Computed values

Compound & Space group & Method & Result \\
\hline
Sr$_{2}$TcO$_{4}$ & I4/mmm & r2SCAN meta-GGA & one-dimensional rms displacement of Sr atoms at 298 K 0.081 Å; one-dimensional rms displacement of Tc atoms at 298 K 0.053 Å; one-dimensional rms displacement of O atoms at 298 K 0.092 Å \\
ErOF (erbium oxyfluoride) & R$\bar{3}$m & r2SCAN meta-GGA & one-dimensional rms displacement of Er atoms at 298 K 0.061 Å; one-dimensional rms displacement of O atoms at 298 K 0.071 Å; one-dimensional rms displacement of F atoms at 298 K 0.086 Å \\
Fe$_{5}$Ni$_{4}$ & I4/mmm & r2SCAN meta-GGA & one-dimensional rms displacement of Fe atoms at 298 K 0.071 Å; one-dimensional rms displacement of Ni atoms at 298 K 0.074 Å \\
AlSiP & R3m & r2SCAN meta-GGA & one-dimensional rms displacement of Al atoms at 298 K 0.084 Å; one-dimensional rms displacement of Si atoms at 298 K 0.079 Å; one-dimensional rms displacement of P atoms at 298 K 0.079 Å \\
CsMnCl3 & R-3m & r2SCAN+U+rVV10 & one-dimensional rms displacement of Cs atoms at 298 K 0.155 Å; one-dimensional rms displacement of Mn atoms at 298 K 0.121 Å; one-dimensional rms displacement of Cl atoms at 298 K 0.141 Å \\
Sr$_{2}$V$_{2}$O$_{7}$ (strontium pyrovanadate) & P$\bar{1}$ & r2SCAN meta-GGA & one-dimensional rms displacement of Sr atoms at 298 K 0.094 Å; one-dimensional rms displacement of V atoms at 298 K 0.078 Å; one-dimensional rms displacement of O atoms at 298 K 0.107 Å \\
LiHoO2 & P21/c & r2SCAN meta-GGA & one-dimensional rms displacement of Li atoms at 298 K 0.131 Å; one-dimensional rms displacement of Ho atoms at 298 K 0.065 Å; one-dimensional rms displacement of O atoms at 298 K 0.081 Å \\
Sc$_{7}$In$_{3}$N$_{2}$ & Cmmm & r2SCAN meta-GGA & one-dimensional rms displacement of Sc atoms at 298 K 0.074 Å; one-dimensional rms displacement of In atoms at 298 K 0.079 Å; one-dimensional rms displacement of N atoms at 298 K 0.071 Å \\